Calculated properties

| crystal | space group | system | functional | remark | result |
|---|---|---|---|---|---|
| BaGa2Si2O8 | C2/c | Sn on Ga's site, site 8f at 0.08 0.12 0.53 | HSE | - | donor level (+1/0) above E<sub>v</sub> 4.28 eV; donor level (+1/0) below E<sub>c</sub> 1.72 eV; acceptor level (0/−1) above E<sub>v</sub> 4.30 eV; acceptor level (0/−1) below E<sub>c</sub> 1.70 eV |
| Na<sub>5</sub>Hf<sub>2</sub>F<sub>13</sub> | C2/m | Hf-on-Na antisite, site 2a at 0 0 0 | HSE | - | acceptor level (0/−1) above E<sub>v</sub> 8.03 eV; acceptor level (0/−1) below E<sub>c</sub> 0.99 eV |
| YSc<sub>3</sub>Se<sub>6</sub> | P2<sub>1</sub>/m | Mg-for-Sc substitution, site 2e at 0.17 0.25 0.6 | HSE | - | acceptor level (0/−1) above E<sub>v</sub> 0.03 eV; acceptor level (0/−1) below E<sub>c</sub> 1.14 eV |
| CaP2O6 | Cc | interstitial H | HSE | - | transition level (+1/−1) above E<sub>v</sub> 4.58 eV; transition level (+1/−1) below E<sub>c</sub> 3.12 eV |
| C<sub>7</sub>H<sub>10</sub>Al<sub>3</sub>FNO<sub>12</sub>P<sub>3</sub> | P-1 | P-site vacancy, site 2i at 0.35 0.83 0.86 | r2SCAN+rVV10 with HSE06 band edges | - | double donor level (+2/+1) above E<sub>v</sub> 0.84 eV; double donor level (+2/+1) below E<sub>c</sub> 4.35 eV; donor level (+1/0) above E<sub>v</sub> 2.55 eV; donor level (+1/0) below E<sub>c</sub> 2.63 eV; acceptor level (0/−1) above E<sub>v</sub> 3.57 eV; acceptor level (0/−1) below E<sub>c</sub> 1.62 eV |
| stannite-type Ag<sub>2</sub>ZnSnS<sub>4</sub> | - | Al-for-Sn substitution | r2SCAN with HSE06 band edges | - | acceptor level (0/−1) above E<sub>v</sub> 0.10 eV; acceptor level (0/−1) below E<sub>c</sub> 1.24 eV |
| CsTaB2O6 | Pmn21 | interstitial O | HSE | - | double donor level (+2/+1) above E<sub>v</sub> 0.46 eV; double donor level (+2/+1) below E<sub>c</sub> 4.48 eV; donor level (+1/0) above E<sub>v</sub> 1.47 eV; donor level (+1/0) below E<sub>c</sub> 3.46 eV; transition level (0/−2) above E<sub>v</sub> 2.17 eV; transition level (0/−2) below E<sub>c</sub> 2.77 eV |
| zircon (ZrSiO<sub>4</sub>) | - | Al-for-Si substitution next to a N-for-O substitution | HSE | Al_Si–N_O(+4) has rearranged away from the named sites | transition level (+4/+3) above E<sub>v</sub> 1.42 eV; transition level (+4/+3) below E<sub>c</sub> 5.03 eV |
| 2H-MoS<sub>2</sub> | P6<sub>3</sub>/mmc | N in an interstitial position | r2SCAN+rVV10 with HSE06 band edges | - | acceptor level (0/−1) above E<sub>v</sub> 0.66 eV; acceptor level (0/−1) below E<sub>c</sub> 0.81 eV |
| BaPd(PO<sub>4</sub>)<sub>2</sub> | C2/m | F-for-O substitution, site 4i at 0.32 0 0.88 | r2SCAN with HSE06 band edges | further charges may be stable | donor level (+1/0) above E<sub>v</sub> 1.55 eV; donor level (+1/0) below E<sub>c</sub> 1.05 eV |
| Ho<sub>2</sub>Si<sub>4</sub>CN<sub>6</sub> | P2<sub>1</sub>/c | P-for-Si substitution, site 4e at 0.5 0.52 0.25 | HSE | 4f levels left out | transition level (+1/−1) above E<sub>v</sub> 4.04 eV; transition level (+1/−1) below E<sub>c</sub> 0.38 eV |
| Mg2(SeO3)F2 | Pnma | Ho on Mg's site | r2SCAN with HSE06 band edges | further charges may be stable; 4f levels left out | transition level (+1/−1) above E<sub>v</sub> 4.43 eV; transition level (+1/−1) below E<sub>c</sub> 2.38 eV |
| alpha-quartz SiO<sub>2</sub> | P3<sub>2</sub>21 | C-for-O substitution next to a Mg-for-Si substitution | r²SCAN | - | acceptor level (0/−1) above E<sub>v</sub> 4.36 eV; double acceptor level (−1/−2) above E<sub>v</sub> 4.54 eV |
| YF<sub>3</sub> | P6<sub>3</sub>/m | H in an interstitial position | r2SCAN with HSE06 band edges | - | donor level (+1/0) above E<sub>v</sub> 6.60 eV; donor level (+1/0) below E<sub>c</sub> 3.83 eV; acceptor level (0/−1) above E<sub>v</sub> 7.33 eV; acceptor level (0/−1) below E<sub>c</sub> 3.10 eV |
| BaMo<sub>3</sub>O<sub>10</sub> | P2<sub>1</sub>/c | Ba-site vacancy | HSE | - | transition level (+4/+3) above E<sub>v</sub> 0.28 eV; transition level (+4/+3) below E<sub>c</sub> 3.49 eV; triple donor level (+3/+2) above E<sub>v</sub> 1.29 eV; triple donor level (+3/+2) below E<sub>c</sub> 2.47 eV; transition level (+2/−2) above E<sub>v</sub> 1.81 eV; transition level (+2/−2) below E<sub>c</sub> 1.95 eV |
| As<sub>2</sub>Se<sub>3</sub> | P-1 | As interstitial | r2SCAN+rVV10 with HSE06 band edges | - | donor level (+1/0) above E<sub>v</sub> 0.85 eV; donor level (+1/0) below E<sub>c</sub> 1.05 eV; acceptor level (0/−1) above E<sub>v</sub> 0.95 eV; acceptor level (0/−1) below E<sub>c</sub> 0.95 eV |
| rhombohedral BiI<sub>3</sub> | R-3 | Eu-for-Bi substitution | r2SCAN+rVV10 with HSE06 band edges | further charges may be stable | acceptor level (0/−1) above E<sub>v</sub> 1.27 eV; acceptor level (0/−1) below E<sub>c</sub> 1.81 eV |
| h-BN | P6<sub>3</sub>/mmc | N-on-B antisite next to a N-on-B antisite | HSE | the host may rearrange around N_B–N_B(-1) | acceptor level (0/−1) above E<sub>v</sub> 4.69 eV; acceptor level (0/−1) below E<sub>c</sub> 0.86 eV |
| Li2PtH6 | Fm-3m | interstitial Pt | r2SCAN with HSE06 band edges | further charges may be stable | donor level (+1/0) above E<sub>v</sub> 2.51 eV; donor level (+1/0) below E<sub>c</sub> 1.39 eV; acceptor level (0/−1) above E<sub>v</sub> 3.66 eV; acceptor level (0/−1) below E<sub>c</sub> 0.24 eV; double acceptor level (−1/−2) above E<sub>v</sub> 3.68 eV; double acceptor level (−1/−2) below E<sub>c</sub> 0.22 eV |
| Cd3ZnTe4 | I-42m | Te vacancy | HSE | - | transition level (+2/0) above E<sub>v</sub> 0.91 eV; transition level (+2/0) below E<sub>c</sub> 0.80 eV |
| Ba<sub>3</sub>InSe<sub>4</sub>Br | I4/mcm | N-for-Se substitution | r2SCAN+rVV10 with HSE06 band edges | - | acceptor level (0/−1) above E<sub>v</sub> 1.23 eV; acceptor level (0/−1) below E<sub>c</sub> 1.92 eV |
| SrMgSbF | P4/nmm | Li on Mg's site | HSE | - | acceptor level (0/−1) above E<sub>v</sub> 0.03 eV; acceptor level (0/−1) below E<sub>c</sub> 1.65 eV |
| Ag<sub>2</sub>O<sub>3</sub> | Fdd2 | F-for-O substitution, site 8a at 0 0 0.09 | r2SCAN with HSE06 band edges | further charges may be stable | donor level (+1/0) above E<sub>v</sub> 1.47 eV; donor level (+1/0) below E<sub>c</sub> 0.28 eV |
| BaAsSe<sub>3</sub> | P2<sub>1</sub>/c | O-for-Se substitution, site 4e at 0.13 0.19 0.95 | r2SCAN+rVV10 with HSE06 band edges | further charges may be stable | donor level (+1/0) above E<sub>v</sub> 0.04 eV; donor level (+1/0) below E<sub>c</sub> 2.38 eV |
| Sr<sub>3</sub>AlSb<sub>3</sub> | Cmce | Sb interstitial | r2SCAN+rVV10 with HSE06 band edges | - | transition level (+1/−1) above E<sub>v</sub> 0.63 eV; transition level (+1/−1) below E<sub>c</sub> 0.40 eV |
| ordered Hg<sub>0.25</sub>Cd<sub>0.75</sub>Te | P-43m | Fe-for-Cd substitution | r2SCAN+rVV10 with HSE06 band edges | - | donor level (+1/0) above E<sub>v</sub> 0.29 eV; donor level (+1/0) below E<sub>c</sub> 0.83 eV |
| AgAuO2 | P21/c | C on O's site | HSE | further charges may be stable | acceptor level (0/−1) above E<sub>v</sub> 1.32 eV; acceptor level (0/−1) below E<sub>c</sub> 0.49 eV |
| ε-Ag<sub>2</sub>V<sub>4</sub>O<sub>11</sub> | - | Mo-for-vanadium substitution, site 4i at 0.15 0 0.15 | DD-RSH-CAM | - | donor level (+1/0) above E<sub>v</sub> 1.81 eV; donor level (+1/0) below E<sub>c</sub> 1.01 eV |
| BaGe<sub>2</sub>O<sub>5</sub> | Cmce | O-site vacancy, site 8e at 0.25 0.25 0.25 | HSE | further charges may be stable | transition level (+2/0) above E<sub>v</sub> 3.15 eV; transition level (+2/0) below E<sub>c</sub> 0.76 eV |
| CaCu<sub>2</sub>S<sub>2</sub> | P-3m1 | Cu-on-Ca antisite | r2SCAN with HSE06 band edges | - | acceptor level (0/−1) above E<sub>v</sub> 0.07 eV; acceptor level (0/−1) below E<sub>c</sub> 2.35 eV |
| Mg<sub>2</sub>Zn<sub>3</sub>SeS<sub>4</sub> | I-4m2 | Al-for-Zn substitution, site 2a at 0 0 0 | HSE | - | donor level (+1/0) above E<sub>v</sub> 3.48 eV; donor level (+1/0) below E<sub>c</sub> 0.05 eV |
| scheelite-type YVO<sub>4</sub> | I4<sub>1</sub>/a | N-for-O substitution | r2SCAN with HSE06 band edges | further charges may be stable | triple donor level (+3/+2) above E<sub>v</sub> 1.14 eV; triple donor level (+3/+2) below E<sub>c</sub> 3.26 eV; double donor level (+2/+1) above E<sub>v</sub> 1.57 eV; double donor level (+2/+1) below E<sub>c</sub> 2.82 eV; donor level (+1/0) above E<sub>v</sub> 1.75 eV; donor level (+1/0) below E<sub>c</sub> 2.65 eV |